Task: estimate the r2SCAN result for ZnBeSe$_{2}$ (space group Pmc2$_{1}$).
Answer: elastic tensor component C$_{44}$ 34.4 GPa, elastic tensor component C$_{55}$ 33.5 GPa and elastic tensor component C$_{66}$ 38.2 GPa

Task: estimate the r2SCAN result for stillwellite-type BaBPO$_{5}$.
Answer: elastic tensor component C$_{11}$ 147 GPa, elastic tensor component C$_{12}$ 59.6 GPa, elastic tensor component C$_{13}$ 40.4 GPa, elastic tensor component C$_{33}$ 238 GPa, elastic tensor component C$_{44}$ 36.3 GPa and elastic tensor component C$_{14}$ -4.3 GPa

Q: What does r2SCAN give for SrPtTeO$_{6}$ (space group P312)?
A: The elastic tensor component C$_{11}$ is 228 GPa, the elastic tensor component C$_{12}$ is 119 GPa, the elastic tensor component C$_{13}$ is 63.4 GPa, the elastic tensor component C$_{33}$ is 114 GPa, the elastic tensor component C$_{44}$ is 44.4 GPa and the elastic tensor component C$_{15}$ is -13.2 GPa.

Task: estimate the r2SCAN result for BaGaF$_{5}$ (space group P2$_{1}$2$_{1}$2$_{1}$).
Answer: elastic tensor component C$_{11}$ 51.0 GPa, elastic tensor component C$_{12}$ 37.4 GPa, elastic tensor component C$_{13}$ 22.4 GPa, elastic tensor component C$_{22}$ 79.5 GPa, elastic tensor component C$_{23}$ 36.0 GPa and elastic tensor component C$_{33}$ 125 GPa

Task: estimate the r²SCAN+rVV10 and r²SCAN result for γ-GaSe.
Answer: elastic tensor component C$_{11}$ 105 GPa, elastic tensor component C$_{12}$ 27.3 GPa, elastic tensor component C$_{13}$ 10.4 GPa, elastic tensor component C$_{33}$ 32.2 GPa, elastic tensor component C$_{44}$ 9.6 GPa and elastic tensor component C$_{14}$ 2.7 GPa

Q: What does r²SCAN+rVV10 and r²SCAN give for Mo$_{2}$TeSe$_{3}$ (space group P3m1)?
A: The elastic tensor component C$_{11}$ is 170 GPa, the elastic tensor component C$_{12}$ is 41.1 GPa, the elastic tensor component C$_{13}$ is 11.7 GPa, the elastic tensor component C$_{33}$ is 47.7 GPa, the elastic tensor component C$_{44}$ is 16.0 GPa and the elastic tensor component C$_{14}$ is 0.0 GPa.

Task: estimate the r²SCAN and HSE06 result for Na$_{3}$Gd(CO$_{3}$)$_{3}$ (space group Ama2).
Answer: elastic tensor component C$_{44}$ 34.5 GPa, elastic tensor component C$_{55}$ 29.2 GPa and elastic tensor component C$_{66}$ 28.4 GPa

Task: estimate the r²SCAN+rVV10 and r²SCAN result for HgCdTe$_{2}$ (space group Pmn2$_{1}$).
Answer: elastic tensor component C$_{44}$ 10.7 GPa, elastic tensor component C$_{55}$ 10.8 GPa and elastic tensor component C$_{66}$ 11.6 GPa